* (2×1)-reconstructed Si(100) with each dimer atom capped by a single Cl compared with amorphous SiO2 bearing 4.1 OH/nm², initial uptake of methylsilane with no inhibitor, precursor at 10 Pa: transition-state theory on rev-vdW-DF2//r2SCAN+rVV10 (no better than guessing on published processes) (remark: this method missed its lab check on sticking probabilities; first steps on ideal surfaces, not a film's selectivity; one patch of a glass that a learned potential made; the limits are for a further step that takes 1 s or no time; the slab has a lower form; this approach missed its lab check on selectivity; uptake on Cl-terminated Si may be too high) lower bound for the base-10 logarithm of the ratio of uptake rates on Cl-passivated Si versus SiO2 at 400 °C -11.5, lower bound for the base-10 logarithm of the ratio of uptake rates on Cl-passivated Si versus SiO2 at 500 °C -11.7, lower bound for the base-10 logarithm of the ratio of uptake rates on Cl-passivated Si versus SiO2 at 600 °C -11.9, upper bound of log₁₀ of the uptake rate on chlorine-terminated silicon relative to SiO2 at 400 °C -2.0, upper bound of log₁₀ of the uptake rate on chlorine-terminated silicon relative to SiO2 at 500 °C -1.7, upper bound of log₁₀ of the uptake rate on chlorine-terminated silicon relative to SiO2 at 600 °C -1.4